Calculated properties

formula, space group, system, method, result
GaAl2P3, "P3m1, No. 156", +2% uniaxial strain along [0001], rSCAN, "energy relative to the unstrained cell 4.062 meV/atom; uniaxial stress, positive in tension 3.241 GPa"
cadmium stannate, "Pbam, No. 55", +1.2% biaxial strain in the (100) plane, r²SCAN+SOC, "energy relative to the unstrained cell 2.750 meV/atom; mean in-plane stress, positive in tension 2.838 GPa"